Computed values

| Formula | Symmetry | System | Method | Result | experimental value |
|---|---|---|---|---|---|
| NBrCl | #2 | - | r2SCAN + spin-orbit coupling | r2SCAN gap with the coupling 2.05 eV | - |
| Bi₆WO₁₂ | #148 | - | r2SCAN shifted to the HSE06 gap | refractive index at 589 nm (across c) 2.54; refractive index at 589 nm (along c) 2.50 | - |
| Fe6NiGaN2 | Fm-3m | - | r2SCAN | permittivity at 633 nm (ε1) 4.4; permittivity at 633 nm (ε2) 15 | - |
| Nd₂BC | #12 | - | r2SCAN+rVV10 | electrons per atom (filled shells, Nd 5d) 2.0; band centre from the Fermi level (filled shells, Nd 5d) -2.00 eV; electrons per atom (filled shells, B 2p) 2.4; electrons per atom (filled shells, C 2p) 3.2; band centre from the Fermi level (filled shells, C 2p) -3.16 eV | - |
| Ac₂Sc₂Ge₂C | #139 | - | r2SCAN | interband ε2 (3 eV) 9.9; interband ε2 (5 eV) 9.2 | - |
| La₆Ag₂AuC | #14 | - | r2SCAN | electrons per atom (filled shells, La 5d) 2.1; band centre from the Fermi level (filled shells, La 5d) -1.54 eV; electrons per atom (filled shells, La 4f) 0.1; band centre from the Fermi level (filled shells, La 4f) -1.62 eV; electrons per atom (filled shells, Ag 4d) 9.7; band centre from the Fermi level (filled shells, Ag 4d) -5.15 eV | - |
| La₂IrPdAg | #129 | - | r2SCAN | formation energy -0.65 eV per atom | - |
| ZrTiSi₂ | #11 | - | r2SCAN | nearest neighbours (Si–Si) 2.41 Å; nearest neighbours (Ti–Si) 2.61 Å; nearest neighbours (Zr–Si) 2.68 Å | - |
| C11H19NO4 | P1 | - | r2SCAN+rVV10 | field gradient Vzz (N) -9.83 ×10²¹ V/m²; field gradient's asymmetry (N) 0.03; quadrupole coupling size (N) 4.86 MHz; highest NQR line (N) 3.68 MHz | - |
| YSc2Al | Immm | - | r2SCAN | calculated band gap 0.00 eV | - |
| Ba₂Pd₄CuGa₃ | #115 | - | r2SCAN | colour CIELAB (L*) 80; colour CIELAB (a*) 1; colour CIELAB (b*) 12; colour CIELAB (C*) 12 | - |
| CeAgP₄O₁₂ | #14 | - | HSE06 | calculated band gap 4.31 eV | - |
| CaNi₄P₂ | #166 | - | r2SCAN | magnetic moment 0.18 μB per atom | - |
| BiCu₃Se₃ | #148 | - | r2SCAN | hydrostatic bulk modulus 41.6 GPa | - |
| Ca₂TeO₅ | #15 | - | r2SCAN | electron density of states mass 0.57 m_e; effective density of conduction states at 300 K 1.1e+19 per cm³; distance to the next conduction band 1.45 eV; hole mass 1.8 m_e; hole density of states mass 2.4 m_e; effective density of valence states at 300 K 9.6e+19 per cm³ | - |
| La₂Ru₂In | #71 | - | r2SCAN | electrons per atom (filled shells, In 5s) 1.1; band centre from the Fermi level (filled shells, In 5s) -5.93 eV; electrons per atom (filled shells, In 5p) 2.0; band centre from the Fermi level (filled shells, In 5p) -2.17 eV | - |
| Ba₂CaMg | #44 | - | r2SCAN | nearest neighbours (Ca–Mg) 3.39 Å; nearest neighbours (Ba–Mg) 3.75 Å | - |
| Pd₅Cu₆Zn | #71 | - | r2SCAN | volume 13.1 Å³ per atom | - |
| FeAl | R-3m | - | r2SCAN | bulk modulus 134 GPa | FeAl (Pm-3m): bulk modulus = 138 GPa (298 K, isothermal) |
| La8CoGa2 | C2/m | - | r2SCAN | quadrupole coupling size (Ga) 12.4 MHz; highest NQR line (Ga) 6.62 MHz | - |
| ScPdAg₂ | #216 | - | r2SCAN | mean Bader basin volume (Sc) 10.9 Å³; mean Bader basin volume (Pd) 21.1 Å³; mean Bader basin volume (Ag) 19.0 Å³ | - |
| Sr2ScIr4Sn3 | P-4m2 | - | r2SCAN | mean interband ε2 from 800 to 2500 nm 28 | - |
| La2Ni2In3 | C2/m | - | r2SCAN | reflectance (450 nm) 51 %; reflectance (550 nm) 55 %; reflectance (633 nm) 58 %; reflectance (650 nm) 58 % | - |
| Cs₂PuTa₃O₁₂ | #166 | - | r2SCAN+U | magnetic moment 0.00 μB per atom | - |
| Li₃PaU₂Se₆ | #12 | - | r2SCAN | states at the Fermi level per eV per atom of its element (Pa 6d) 0.22; states at the Fermi level per eV per atom of its element (Pa 5f) 2.32; states at the Fermi level per eV per atom of its element (U 6d) 0.45; states at the Fermi level per eV per atom of its element (U 5f) 0.49; states at the Fermi level per eV per atom of its element (Se 4p) 0.059 | - |
| ScCoSi₂ | #71 | - | r2SCAN | electrons per atom (filled shells, Sc 3d) 2.0; band centre from the Fermi level (filled shells, Sc 3d) -2.37 eV; electrons per atom (filled shells, Co 3d) 8.1; band centre from the Fermi level (filled shells, Co 3d) -2.02 eV; electrons per atom (filled shells, Si 3p) 2.9; band centre from the Fermi level (filled shells, Si 3p) -3.71 eV | - |
| HgAt2O6 | P21 | - | r2SCAN | formation energy -0.38 eV per atom | - |
| MgPd5Al6 | Cmmm | - | r2SCAN | resistivity times mean free path along worst axis 14.0 ×10⁻¹⁶ Ω m² | - |
| Rh₆Zn₅Si | #71 | - | r2SCAN | nearest neighbours (Rh–Si) 2.48 Å; nearest neighbours (Rh–Zn) 2.54 Å | - |
| CaIrGe₂ | #63 | Ir-193 Mossbauer data | r2SCAN | isomer shift against Ir metal (Ir) 0.71 mm/s | - |
| tristrontium phosphate | #64 | - | r2SCAN | distance to the next valence band 0.00 eV | - |
| PaPdCu4 | F-43m | - | r2SCAN | unscreened plasma energy of free electrons 3.12 eV; lowest plasmon 10.76 eV; sunlight absorbed by an opaque piece 49 %; daylight through a 10 nm film 22 %; mean interband ε2 from 800 to 2500 nm 27 | - |